At the hybrid DFT (HSE06) level, the (10-10) surface of CoMoAs2 (P63/mmc) (11.8 Å film) shows a calculated band gap of 0.0 eV.
According to MACE-MPA-0 (machine-learned potential), the neutral oxygen interstitial in ordered Cd₀.₅Zn₀.₅S (Pmm2) (24-atom supercell, elemental reference states) has a formation energy E_f of -0.2 eV.
According to DFT (r2SCAN), the (010) face of Mo₂PtTi₃ (Cmmm) (slab thickness = 6.6 Å) has a WF of 4.3 eV.
According to N12, the neutral carbon interstitial in Au₂Cu₃Zn₃ (Pmmm) (32-atom supercell, elemental reference states) (remark: doubtful: it includes the strain energy of another functional's geometry) has a formation energy E_f of 2.9 eV.
At the DFT (r2SCAN) level, tantalum incorporated on the scandium sublattice in Ge₂NbSc₂Ti (P4̄m2) (1 out of 8) shows a substitution energy E_sub of 1.2 eV.
At the DFT (PBEsol) level, the (110) surface of LaAgCu (C2/m) (7.7 Å film) shows an E_surf of 1.3 J m-2.
According to hybrid DFT (HSE06), GdO₄Ta (P2/c) has a calculated band gap of 5.6 eV.
According to DFT (r2SCAN), the (110) surface of CrCuAl (P4/nmm) (8.3 Å film) has a DOS within ~0.2 eV of EF of 0.540 states/eV per atom.